Within harmonic transition-state theory on rev-vdW-DF2, H<sub>2</sub>O* → OH* + H* on acac-precovered Ru(0001) (2.5 acac/nm²) (1.59 nm² cell, acac: acetylacetonate) (remark: this method missed its lab check on clean surfaces' barriers; any barrier to entering the layer is left out) is found to have a log₁₀ of the reaction probability per gas-surface collision at 300 °C, without blocking by the layer of -1.7.
MoO<sub>2</sub>I<sub>2</sub>(ads) → MoOI<sub>2</sub>(ads) + O(ads) on Mo(321) at a CO precoverage of 7.2 nm⁻² (supercell area of 1.11 nm²) was studied in harmonic transition-state theory on optB88-vdW//rev-vdW-DF2 (remark: the same calculation in rev-vdW-DF2 missed its lab check on clean surfaces' barriers; the saddle has no imaginary mode on a rigid slab; the surface itself rearranges; the layer rearranges into a higher form than its reference, and a lower one may exist; may be too fast, as any rise to the separated fragments isn't counted), where its log₁₀ of the reaction probability per gas-surface collision at 300 °C, without blocking by the layer equals 0.0.
Within harmonic transition-state theory on rev-vdW-DF2, the reaction RhCl(PF3)2* → Rh(PF3)2* + Cl* on Rh(111) precovered with 11.4 Al per nm² (1.57 nm² cell) (remark: this method missed its lab check on clean surfaces' barriers; the surface itself rearranges; counts from the reactant's rearranged layer; the top may be too high, as its layer is in a higher form than the reactant's; the search may have missed a lower arrangement of the layer; may be too fast, as any rise to the separated fragments isn't counted) is found to have a log10 of the reactive sticking coefficient at 300 °C of 0.0.
Within harmonic transition-state theory on RPBE//rev-vdW-DF2, Ir(acac)(CO)<sub>2</sub>* → Ir(CO)<sub>2</sub>* + acac* (acac = acetylacetonate) on Ir(211) with a preadsorbed CH<sub>3</sub> layer of 6.6 per nm² (1.82 nm² cell, acac: acetylacetonate) (remark: may be too fast, as any rise to the separated fragments isn't counted) is found to have a log₁₀ of the reaction probability per gas-surface collision at 300 °C, without blocking by the layer of -28.4.
Within harmonic transition-state theory on RPBE//rev-vdW-DF2, the surface reaction Si<sub>2</sub>H<sub>6</sub>* → SiH<sub>3</sub>SiH<sub>2</sub>* + H* on the (111) face of NiSi with mixed Ni–Si termination and 1.9 preadsorbed OCH(CH3)CH2N(CH3)2 per nm² (1.54 nm² cell, dmap: 1-dimethylamino-2-propoxide) (remark: the layer has a lower arrangement that the search missed; the surface itself rearranges) is found to have a log₁₀ of the reaction probability per gas-surface collision at 300 °C, without blocking by the layer of -8.6.
Within harmonic transition-state theory on r²SCAN+rVV10//rev-vdW-DF2, the reaction Sc(N(CH3)2)3* → Sc(CH3NCH2)(N(CH3)2)2* + H* on Al/Sc-terminated Al3Sc(111) precovered with 10.3 H per nm² (supercell area of 2.03 nm²) (remark: the same calculation in rev-vdW-DF2 missed its lab check on clean surfaces' barriers; may be too fast, as any rise to the separated fragments isn't counted) is found to have a log₁₀ of the reaction probability per gas-surface collision at 300 °C, without blocking by the layer of 0.0.
Within harmonic transition-state theory on RPBE//rev-vdW-DF2, the reaction H2* → 2 H* on Al-terminated γ-TiAl(110) precovered with 7.3 I per nm² (supercell area of 1.37 nm²) (remark: the surface itself rearranges; counts from the reactant's rearranged layer; the search may have missed a lower arrangement of the layer; may include a further rebuilding of the surface; the saddle is mainly another motion than the bond's breaking) is found to have a log₁₀ of the reaction probability per gas-surface collision at 300 °C, without blocking by the layer of -11.0.
Within harmonic transition-state theory on rev-vdW-DF2, the reaction Pt(CH3)2(CO)2* → Pt(CH3)2(CO)* + CO* on Si-terminated PtSi(011) (axes b < a < c) precovered with 2.5 H per nm² (1.58 nm² cell) (remark: this method missed its lab check on clean surfaces' barriers; only an estimate, as no saddle converged; may be too fast, as any rise to the separated fragments isn't counted) is found to have a log₁₀ of the reaction probability per gas-surface collision at 300 °C, without blocking by the layer of 0.0.
Within harmonic transition-state theory on r²SCAN+rVV10//rev-vdW-DF2, the surface reaction Si<sub>2</sub>Cl<sub>6</sub>(ads) → 2 SiCl<sub>3</sub>(ads) on Si-terminated C54-TiSi<sub>2</sub>(111) with 3.7 CH<sub>3</sub>CH(CH<sub>3</sub>)O per nm² coadsorbed (supercell area of 1.36 nm²) (remark: the same calculation in rev-vdW-DF2 missed its lab check on clean surfaces' barriers; the barrier may be too high, as the path starts above the reactants' lowest state; the surface itself rearranges; the layer rearranges into a higher form than its reference, and a lower one may exist; only an estimate, as no saddle converged; may be too fast, as any rise to the separated fragments isn't counted) is found to have a log₁₀ of the reaction probability per gas-surface collision at 300 °C, without blocking by the layer of -17.4.
the reaction Al(C2H5)2(Cp)* → Al(C2H5)(Cp)* + C2H5* on Al-terminated NiAl(100) was studied in harmonic transition-state theory on optB88-vdW//rev-vdW-DF2 (remark: the same calculation in rev-vdW-DF2 missed its lab check on barriers), where its log10 of the reactive sticking coefficient at 300 °C equals 0.0.
Within harmonic transition-state theory on r²SCAN+rVV10//rev-vdW-DF2, the reaction AlI3* → AlI2* + I* on Al-terminated θ-CuAl2(001) precovered with 2.2 acac per nm² (1.83 nm² cell, acac: acetylacetonate) (remark: the same calculation in rev-vdW-DF2 missed its lab check on clean surfaces' barriers; the layer has a lower arrangement that the search missed; the surface itself rearranges; the layer rearranges into a higher form than its reference, and a lower one may exist; may be too fast, as any rise to the separated fragments isn't counted) is found to have a log₁₀ of the reaction probability per gas-surface collision at 300 °C, without blocking by the layer of 0.0.
Within harmonic transition-state theory on r²SCAN+rVV10//rev-vdW-DF2, the reaction Co(EtCp)2* → Co(EtCp)* + (EtCp)* on Si-terminated CoSi2(111) precovered with 6.1 Co per nm² (supercell area of 1.49 nm²) (remark: the same calculation in rev-vdW-DF2 missed its lab check on clean surfaces' barriers; the path may rise further; only an estimate, as no saddle converged; may be too fast, as any rise to the separated fragments isn't counted) is found to have a log10 of the reactive sticking coefficient at 300 °C of -0.1.